Calculated properties

Calculations on 3C-SiC (F-43m) with Zn on 3.12% of the Si sites (1.5×10²¹ cm⁻³) (periodic array of neutral dopants, at the undoped r2SCAN lattice, no spin-orbit coupling) with LAK on r²SCAN geometries (remark: not checked against measurements; its carriers are neither clearly free nor bound) yield a magnetic moment per dopant atom of 2 μ_B, a local magnetic moment of Zn of 0.18 μ_B and a spin moment on the atoms adjacent to Zn of 0.66 μ_B.